{"compound": "BaGeN2", "space_group": "Cmce", "system": "carriers: electrons", "method": "HSE06", "HSE06 conduction-band effective mass in the light-mass direction [mₑ]": 0.27, "m_e* (HSE06, heaviest direction) [mₑ]": 0.47, "assured conduction-band density of states effective mass at the HSE06 level [mₑ]": 0.35, "n-type Fermi surface complexity factor N_v*K* from HSE06": 1, "assured N_v*K* for electrons (HSE06)": 1, "smallest HSE06 direct gap between the first and second conduction bands near the band edge [eV]": 0.54}
{"compound": "stillwellite-type AsBBaO5", "system": "carriers: electrons", "method": "HSE06", "HSE06 conduction-band effective mass in the light-mass direction [mₑ]": 0.49, "m_e* (HSE06, heaviest direction) [mₑ]": 0.61, "assured conduction-band density of states effective mass at the HSE06 level [mₑ]": 0.51, "n-type Fermi surface complexity factor N_v*K* from HSE06": 1, "assured N_v*K* for electrons (HSE06)": 1, "smallest HSE06 direct gap between the first and second conduction bands near the band edge [eV]": 1.45}
{"compound": "Si2O3Cl2", "space_group": "R-3", "system": "carriers: electrons", "method": "HSE06", "HSE06 conduction-band effective mass in the light-mass direction [mₑ]": 0.47, "m_e* (HSE06, heaviest direction) [mₑ]": 0.54, "assured conduction-band density of states effective mass at the HSE06 level [mₑ]": 0.51, "n-type Fermi surface complexity factor N_v*K* from HSE06": 1, "assured N_v*K* for electrons (HSE06)": 1, "smallest HSE06 direct gap between the first and second conduction bands near the band edge [eV]": 1.03}
{"compound": "O8S2Sn", "space_group": "P21/c", "system": "carriers: electrons", "method": "HSE06", "HSE06 conduction-band effective mass in the light-mass direction [mₑ]": 0.46, "m_e* (HSE06, heaviest direction) [mₑ]": 0.98, "assured conduction-band density of states effective mass at the HSE06 level [mₑ]": 0.59, "n-type Fermi surface complexity factor N_v*K* from HSE06": 1.1, "assured N_v*K* for electrons (HSE06)": 1.1, "smallest HSE06 direct gap between the first and second conduction bands near the band edge [eV]": 1.35}
{"compound": "Al2Ga4O9", "space_group": "C2/m", "system": "carriers: electrons", "method": "HSE06", "HSE06 conduction-band effective mass in the light-mass direction [mₑ]": 0.31, "m_e* (HSE06, heaviest direction) [mₑ]": 0.50, "assured conduction-band density of states effective mass at the HSE06 level [mₑ]": 0.36, "n-type Fermi surface complexity factor N_v*K* from HSE06": 1, "assured N_v*K* for electrons (HSE06)": 1, "smallest HSE06 direct gap between the first and second conduction bands near the band edge [eV]": 0.75}